Calculated properties

We ran MS-B86bl on a tetragonal HgZnTe₂(110) slab in I4̄2d, #122 (8.9 Å thick film) and found that its conduction band minimum below the vacuum level is 3.78 eV.

When a monoclinic Ca₃Pd₂Sn₃(010) slab in C2/m, #12 (11.5 Å thick film) is calculated with r²SCAN, the surface energy per unit area is 1.14 J/m^2.

As measured, bulk NbS2 (phase not stated) has a band gap of 0 eV (a metal, no gap). We ran r²SCAN+rVV10 on a nanosheet of rhombohedral NbS₂ in R3̄m, #166 (4L) and found that its calculated electronic band gap is 0.00 eV.

We ran HSE on Pt_{Co} in tetragonal Ti₃IrCo₂ in P4/mmm, #123 (1 out of 8) and found that its DOS near EF (about ±0.4 eV) is 0.387 states/eV per atom, its near-EF spin polarization is 55.80 % and its largest single-site spin moment (m_max) is 1.889 μ_B.

We ran r²SCAN+rVV10 on tetragonal CrIr₂Rh in I4̄m2, #119 and found that its DOS near EF (about ±0.2 eV) is 0.879 states/eV per atom, its average electron speed at the Fermi level is 4.509 10⁵ m/s, its near-EF spin polarization is 21.17 % and its largest single-site spin moment (m_max) is 2.307 μ_B.

When the (100) surface of TlIn4I5 in Immm (9.6 Å film) is calculated with HSE, the average nearest-neighbor distance ⟨dNN⟩ is 3.295 Å, the z_max − z_min of the slab's atomic positions is 7.470 Å and the minimum interatomic distance is 3.272 Å.

We ran HSE on Ge_{Ta} in hexagonal Ba₄Ta₂O₉ in P6₃/m, #176 (1 out of 4) (remark: doubtful: it includes the strain energy of another functional's geometry) and found that its substitution energy is 7.79 eV.

When triclinic Ca₄GeTe₃Se₂ in P1, #1 is calculated with r²SCAN, the average volume per atom is 29.6 Å3/atom.